Simulation summary

compound	symmetry	system	functional	remark	surface energy [J/m²]
LaAuS₂	No. 51	(001) surface plane, 17.3-Å-thick slab	MS1	doubtful: it includes the strain energy of another functional's geometry	0.26
Ti₃Ir	No. 71	(010) surface plane, 4.4-Å-thick slab	LDA	doubtful: it includes the strain energy of another functional's geometry	2.45
rhombohedral SrUO₄	-	(112̄0) surface plane, 3.9-Å-thick slab	r2SCAN	-	0.72
ScZr5N6	C2/m	(010) surface, 9.6 Å film	r2SCAN	-	2.95
In₂O₃	No. 148	(112̄0) surface plane, 11.1-Å-thick slab	r2SCAN+D3(BJ)-ATM	-	1.47
RbScHgBr6	P312	(11-20) surface, 7.1 Å film	r2SCAN	-	0.09
YSc₂Ni₃	No. 123	(110) surface plane, 9.0-Å-thick slab	r2SCAN	-	1.26
ScZrNi₂	No. 225	(110) surface plane, 4.5-Å-thick slab	SevenNet-l3i5 (machine-learned potential)	-	1.01
Ca₆AuAg	No. 139	(100) surface plane, 7.8-Å-thick slab	optB88-vdW	doubtful: it includes the strain energy of another functional's geometry	0.61
Ag2SnSTe2	Cmc21	(100) surface, 19.9 Å film	rev-vdW-DF2	doubtful: it includes the strain energy of another functional's geometry	0.21
half-Heusler HfRhAs	No. 216	(110) surface plane, 6.4-Å-thick slab	PBEsol	-	1.93
Ru₂PtNiAl₄	No. 166	(112̄0) surface plane, 6.3-Å-thick slab	r2SCAN	-	2.03
MnCo₃	No. 166	(0001) surface plane, 15.8-Å-thick slab	PBEsol	doubtful: the cells may be in different spin or electronic states, so their differences needn't come from the stated change	3.01
Sr2MnO3Cl	P4/nmm	(100) surface, 3.9 Å film	PBEsol	-	0.74
Cu4Al	P-3m1	(10-11) surface, 9.0 Å film	MACE-MPA-0 (machine-learned potential)	-	1.21
TiRhP	No. 189	(101̄0) surface plane, 5.4-Å-thick slab	r2SCAN	doubtful: it includes the strain energy of another functional's geometry	2.36
Zr₄BTe₄	No. 12	(010) surface plane, 7.5-Å-thick slab	PBEsol	-	1.23
Cs₂BaCd₂Se₄	No. 12	(010) surface plane, 8.9-Å-thick slab	r2SCAN+SOC	doubtful: it includes the strain energy of another functional's geometry	0.45
alpha-CsReO₄	No. 141	(001) surface plane, 7.3-Å-thick slab	TPSS	doubtful: it includes the strain energy of another functional's geometry	0.08
Ba₅Ga₂Bi₅	No. 12	(110) surface plane, 4.5-Å-thick slab	HSE06	doubtful: it includes the strain energy of another functional's geometry	0.50
In4P3Sb	R3m	(11-20) surface, 10.7 Å film	PBEsol	-	0.53
Nb₅Ir₄Pd	No. 123	(110) surface plane, 4.0-Å-thick slab	r2SCAN	-	2.60
Co₃Ga₂	No. 123	(110) surface plane, 4.0-Å-thick slab	HSE03	doubtful: it includes the strain energy of another functional's geometry	1.03
Ti₄SnPN₂	No. 187	(112̄0) surface plane, 6.2-Å-thick slab	PBEsol	-	1.99